interstitial H near the interface of pseudomorphic Al0.25Ga0.75As on GaAs(001), 5.6 Å into the Al0.25Ga0.75As from interface 1, bonded to 1 As + 1 Ga at charge +1, bonded to 1 Al at charge -1, Fermi level at the VBM of GaAs, against H2 molecules by r2SCAN (remark: one site in one model; its depth differs with its charge; not checked against measurements) → formation energy of the -1 charge state 1.91 eV
H⁺-coupled one-electron reduction of aqueous [VO₂F₃]²⁻ to [VOF₃(OH)]²⁻ by r2SCAN-D4/SMD//B3LYP-D4 with 12 explicit outer waters (remark: the method's mean absolute error on like measurements is 0.30 V) → standard reduction potential on the SHE scale 0.27 V
cubic ZnS (F-43m) doped with Al on 6.25% of the Zn sites (1.6×10²¹ cm⁻³), periodic charge-neutral doping, pristine r2SCAN lattice constants, SOC not included by HSE06 on r2SCAN geometries (remark: not checked against measurements) → penetration of the Fermi level into the rigid conduction band of the undoped host filled with as many electrons 1.219 eV, DOS at the Fermi level in the rigid-band approximation (undoped host, same electron density) 6.5e+21 per eV per cm³
supported Pd cluster (4 atoms) on clean TiO₂(110) in the rutile structure, adsorbed without reacting with the surface by rev-vdW-DF2 (remark: the same calculation in r2SCAN+rVV10 missed its lab check; depends on the slab's thickness) → ΔE(upright or heaped − flat-lying) 0.08 eV
BH₂ on F/Ir(211) at an F precoverage of 14.6 atoms/nm², supercell area of 1.09 nm² by rev-vdW-DF2 (remark: the layer rearranges into a higher form than its reference, and a lower one may exist; the layer has a lower arrangement that the search missed) → nearest-neighbour B_ads–Ir_surf distance 2.12 Å, nearest-neighbour H_ads–Ir_surf distance 1.67 Å, max. B-H bond length (adsorbate) 1.49 Å
amorphous Ga-Zn oxide (Ga:Zn = 2:1), Zn atom (bonded to 4 O; 3.85 Å from the defect) at an O vacancy holding one H (charge +1; as H on metal; the missing O was bonded to 3 Ga; nearest metals Ga at 1.8 Å, Ga at 1.9 Å, Ga at 2.8 Å, Ga at 3.5 Å and Ga at 3.7 Å) by LAK on r2SCAN geometries (remark: such values missed their lab check; a learned potential made the glass; includes a lasting rearrangement of the glass) → C_Q (e²qQ/h) of ⁶⁷Zn 12.6 MHz
thermal ALD of nickel on Ni(111) from Ni(1-dimethylamino-2-propoxide)2 with CH₃CH₂I then H₂ as co-reactants, doses: 10 Pa for 2 s then 100 Pa for 10 s then 100 Pa for 10 s, with 5 s purges, dmap: 1-dimethylamino-2-propoxide by a mean-field microkinetic model on RPBE//rev-vdW-DF2 (worse than guessing on published processes) (remark: this model missed its lab check; the model has no sink for the precursor's carbon, so any that stays limits growth; no growth of Ni; that may be false, as this functional puts deposition too far uphill) → net Ni GPC at 100 °C 0.00 atoms/nm², net Ni GPC at 200 °C 0.00 atoms/nm², net Ni GPC at 300 °C 0.00 atoms/nm², net Ni GPC at 400 °C 0.00 atoms/nm²
zinc-blende GaAs (F-43m), Be on Ga's site next to a vacancy of As, net spin 0 μB at charge +2 and 1 μB at charge +1 by HSE06 (remark: one charge is never the lowest (negative U); such barriers missed their lab check, and real ones can be far lower) → Marcus barrier for electron capture in charge state +2 0.09 eV, non-radiative hole-capture barrier by Marcus theory, starting from charge state +1 0.01 eV
P transport along the coincidence interface of Cu(111) with β-Si₃N₄(0001), coincidence-site match of 9:1 surface cells, θ = 0°, Si₃N₄ strain -0.3%, -0.3% by PBEsol (remark: the same calculation in r2SCAN missed its lab check; an idealized interface) → relative energy of substitutional P, referenced to the most stable P state there 0.00 eV, relative stability of the P_Cu–V_Cu pair (energy above the most stable P state there) 0.70 eV, excess energy of interstitial or interstitialcy P over the most favorable P state there 0.45 eV
oxidative addition reaction Rh(CH₂CHCH₂)(CO)₂ + N₂H₄ → Rh(CH₂CHCH₂)(NH₂)₂(CO)₂ in the gas phase by ωB97X-D3(BJ) (remark: a species has a lower, rearranged form) → N···N separation in the product (cleaved bond) 2.92 Å, Mayer bond order of the broken N–N bond in the product 0.00, interatomic distance of the shorter new Rh-N bond in the product 2.05 Å, Mayer bond index of the shorter new Rh–N bond in the product 0.87, r(Rh–N) of the longer newly formed bond in the product 2.07 Å, Rh-N Mayer bond order of the longer new bond in the product 0.91
[Cr(C₂O₄)(OH)(H₂O)₃] in aqueous solution, octahedral, quartet, ligand bound by 2 carboxyl O; ligand, in any protonation state: oxalate by B3LYP-D4/C-PCM with no outer waters → bond distance d(O–H) for the H with the most positive atomic charge 0.972 Å, ZPVE 300.7 kJ/mol, Cr coordination number 6
H-decorated N_Ge near the (001) Ge–GeO₂ interface, z = 4.0 Å into Ge, with z = 0 at interface 1 by r2SCAN (remark: one site in one model; this method missed its lab check) → r(N-H) at charge 0 1.045 Å, harmonic wavenumber of the N-H stretching vibration for charge state 0 2890 cm-1, N-H stretching-mode wavenumber including anharmonicity, charge state 0 2515 cm-1, harmonic ν(N-D) at q = 0 2112 cm-1, anharmonic stretch wavenumber of the N-D bond, charge 0 1918 cm-1
a shorted capacitor of polar (Pca21) ZrO2 (001) between N-ended HfN(111) electrodes, 8 cation planes thick, rock-salt HfN strained to fit the film, abrupt single-domain model, polarization counted from cubic fluorite, planes counted from the interface that the polarization points away from by r2SCAN+rVV10 (remark: not checked against measurements; an electrode reconstructed) → average Bader charge of the cations in cation plane 7 2.66 e, average Bader charge of the cations in cation plane 8 2.55 e
normal spinel magnesium aluminate, Ru interstitial (Ruᵢ) by DD-RSH-CAM → dNN(Ru–O) at q = +5 1.87 Å, dNN(Ru–O) at q = +3 1.99 Å, dNN(Ru–O) at q = +2 2.05 Å, dNN(Ru–O) at q = +1 2.06 Å, dNN(Ru–O) at q = 0 2.04 Å, dNN(Ru–O) at q = -1 2.07 Å
rhodium (Fm3̄m), random distribution of W on the Rh sublattice, 5.8 defects per 100 lattice sites by PBEsol → mass density 13.2 g cm⁻³, relative volume difference from the pristine crystal with the same number of sites (uncertain by 0.5 percentage points or more) 0.9 %
second transition state in the aqueous cleavage of the Si-N bond of SiF3-N(SiH3)2 (a cluster model of silicon nitride) by acetic acid, 3 further explicit waters, etchant at 1 mol/L, associative path; at this point: H transfer by ωB97M-V/SMD//B3LYP-D4 → Wiberg bond order between the central Si and the leaving N 0.74, intrinsic atomic orbital partial charge on the central silicon atom 1.97 e, partial charge on the leaving nitrogen from intrinsic atomic orbital analysis -1.34 e
sphalerite zinc telluride, vacancy-Al pair (v(Te)–Al(Zn)), Cs geometry, charge q = +1 by HSE06 at r2SCAN's lattice (remark: the structure may be metastable in r2SCAN) → Al–Zn bond length at the defect (64-site supercell, single k-point) 2.646 Å
GaAlSb2 (P-4m2), P on Al's site, an ordered alloy by DD-RSH-CAM (remark: spin-orbit coupling matters here, and is left out) → (+/2+) level relative to the valence band maximum 0.32 eV, (+/2+) level's depth below the conduction band minimum 0.84 eV, (0/+) level relative to the valence band maximum 0.67 eV, (0/+) level's depth below the conduction band minimum 0.49 eV
V_O near the interfaces of a HfO₂/SiO₂ bilayer on Si(110), 0.4 Å into the amorphous SiO2 from interface 3, the second interface of SiO2 with HfO2, total charge 0, reaction: Si-Si + H2 → Si-H + H-Si by r2SCAN+rVV10 (remark: one path at one site in one model; not checked against measurements) → transition-state energy, ETS, with the bare neutral site and H₂ in the gas phase as the energy zero 2.36 eV, FS energy referenced to the separated reactants, neutral site and gas-phase H₂ -0.04 eV
formation of CH₃(NH₂) and SiF₃(OH) from SiF₃(CH₂NH₂) and H₂O in aqueous solution, undissociated solutes at 1 mol L⁻¹ in pure water, no explicit solvent molecules by PBE0-D3(BJ)/SMD//B3LYP-D4 (remark: checked against only a few measurements) → ΔrG(25 °C) -99.7 kJ/mol
Ge₄SeS₃ (P1̄), Ge-site Na (Na(Ge)), ordered alloy, 2i site, 3 S neighbors at 2.44 Å on average, most favorable growth conditions for the defect, Δμ_Na = -2.17 eV, Δμ_Ge = 0 eV relative to the elements by r2SCAN+rVV10 with HSE06 band edges + a hydrogenic model with r2SCAN's band mass (remark: not checked against measurements) → E_f(q = 0, EF = E_VBM) 0.99 eV
indium phosphide (F4̄3m), periodically ordered alloy containing 1 Al_In per 8 In lattice sites, charge-neutral In₇AlP₈ cell with F4̄3m symmetry, under [111] uniaxial tensile stress, remaining stresses zero by HSE06 on r2SCAN geometries (remark: on a coarse k-mesh that may miss the band edges) → HOMO–LUMO gap at the maximum r2SCAN stress (zero if the dopant introduces carriers) 0.32 eV
W at the coincidence boundary between Ir (111) and hexagonal wurtzite AlN (0001̄) terminated by N, one solute per 0.77 nm² of interface, lattice-matched at 4:3 surface cells with a 30° twist, mismatch strain of 1% and 1% taken up by AlN by r2SCAN (remark: this method missed its lab check; an idealized interface, with no sites tried inside the AlN; the fracture surfaces are metastable; includes a transfer of charge that parted faces wouldn't have) → free-surface minus interface segregation energy per solute atom (Rice-Wang, negative = embrittling), with the solute on the AlN fracture surface 0.00 eV, change in interfacial work of separation ΔW_sep per area, solute on the AlN side after fracture 0.00 J m⁻²
bare monoclinic-phase HfO₂ (1̄11) substrate, surface Hf atom (bonded to 6 O, and to N of the adsorbate; 1.1 Å below the adsorbate-free surface's top heavy atom) beside intact adsorbed NF3, adsorbed at a surface density of 0.76 × 10¹⁴ per cm² by HSE06 ΔSCF on r2SCAN+rVV10 geometries (remark: its lab check passed, but had no case like this; its calibration, in a metal, may not carry over; at best metastable, as a reacted form is lower; less sure for a transition metal in a compound) → Hf 4f7/2 binding energy (referenced to the vacuum level of the adsorbate-free surface, calibrated to one measured line) 21.84 eV
wurtzite Al₀.₆₇Sc₀.₃₃N(0001) capacitor with short-circuited Mo(110) electrodes, 8 cation planes thick, ordered alloy with zigzag chains of the rarer cation, bcc Mo strained to fit the film, abrupt single-domain model, with 1/3 N removed and 1/3 O added for each outermost cation at its top interface, polarized away from the top interface by PBEsol on r2SCAN+rVV10 geometries (remark: not checked against measurements) → out-of-plane E-field in the film (negative if depolarizing) 2.0 MV/cm
antipolar o-Hf₀.₅Zr₀.₅O₂ (Pbca) with 3.12% of cation sites occupied by Ca and 6.25% by Ta, fully relaxed, single Zr₁₅Hf₁₄Ta₂CaO₆₄ SQS by LDA (remark: not checked against measurements) → shortest cell edge in the pseudocubic setting 4.966 Å, median of the three pseudocubic lattice parameters 5.017 Å, longest pseudocubic axis 5.193 Å
aqueous cleavage of the Si-O bond of Si(NH2)3-OSiH3 (a cluster model of silicon oxynitride) by HO2⁻ (keeping its O-O bond), 3 additional explicit H₂O, etchant at 1 mol L⁻¹, associative reaction path by LC-ωPBE-D3(BJ)/SMD//B3LYP-D4 (remark: this method missed its lab check) → reactant-complex free energy at 25 °C, referenced to the free reactants 16.0 kJ/mol, Gibbs energy of activation for TS1 measured from the separated reactants (Si-O formation and H transfer, 25 °C) 53.7 kJ/mol, Gibbs free energy at 25 °C of adduct intermediate Int1 referenced to the infinitely separated reactants 13.0 kJ/mol, Gibbs free energy of the second transition state (H transfer) relative to the separated reactants at 25 °C 20.4 kJ/mol, Gibbs free energy of the second intermediate (adduct) relative to the separated reactants at 25 °C -11.8 kJ/mol, Gibbs free energy of TS3 (Si-O bond formation) relative to the separated reactants at 25 °C 53.2 kJ/mol
orthorhombic (Pca2_1) Hf₀.₅Zr₀.₅O₂(001) ferroelectric capacitor with N-terminated TiN(111) electrodes at zero bias, 8 cation planes thick, ordered alloy, rock-salt TiN strained to fit the film, abrupt single-domain model, polarization counted from cubic fluorite, with 1 O removed for each outermost cation at its top interface, polarized away from the top interface, planes counted from the interface that the polarization points away from by r2SCAN+rVV10 (remark: not checked against measurements) → LDOS at EF (cation plane 7) 0.00056 per eV per cation, LDOS at EF (cation plane 8) 0.0080 per eV per cation
aqueous-phase complex formation equilibrium [Mn(H₂O)₆]³⁺ + NO₃⁻ ⇄ [Mn(NO₃)(H₂O)₅]²⁺ + H₂O, ligand, in any protonation state: nitrate by ωB97M-V/SMD//B3LYP-D4 with 12 explicit outer waters (remark: this method missed its lab check; the method's mean absolute error on like measurements is 2.5 log units) → log K for binding at 25 °C -0.5, standard Gibbs free energy change for the reaction at 25 °C 2.9 kJ/mol
bare β-Mo2N(001), ordered monolayer of the thiol C18H38S (R-SH → RS* + ½ H2, R = octadecyl), 5.54 molecules per nm², 1 per cell by BEEF-vdW on rev-vdW-DF2 geometries (remark: this kind of calculation missed its lab check; r2SCAN+rVV10's magnetism here may be an artefact; such changes were mostly too negative) → Φ_coated − Φ_uncoated -0.52 eV
β-gallium oxide, Ga-site Au (Au(Ga)), charge +1, spin 1/2, on the Ga site with 6 O at a mean 2.00 Å, about C1 symmetry, nucleus: Ga with 4 O at 1.83 to 1.85 Å, 3.42 Å from the atom with the most spin by HSE06 (remark: the isotropic part lacks core polarization) → isotropic hf interaction constant a of ⁶⁹Ga -21.6 MHz, b(⁶⁹Ga) (axial hf term, A∥ = a + 2b) 2.74 MHz
wurtzite gallium nitride, Sc-F pair (Sc(Ga)–F(N)), charge +2, atom: N with 3 Ga at 1.94 to 1.96 Å and 1 Sc at 2.05 Å, 2.0 Å from the defect by r2SCAN → net Bader charge on N in the ground state -1.65 e, Bader charge difference Δq of N (defective minus pristine crystal) -0.04 e